Simulation summary

At the PBEsol level, the band of the bend of OH bonded to Si (mixed with the Si-O stretch of OH bonded to Si; the 2nd highest in wavenumber of 3 such; one mode per cell) at the reacting site after the step O-H* + SiPh(OMe)3 → O-SiPh(OMe)2* + MeOH on (101)-oriented alpha-cristobalite SiO2 with 4.9 Q3 Si-OH surface sites per nm² (lateral cell size 1.6 nm²) (remark: not checked against measurements; another conformer than in r2SCAN+rVV10; the product may have lower forms; rough, from few k-points) shows an integrated IR absorption intensity per cell, summed over both in-plane polarisations of 6.8 km/mol.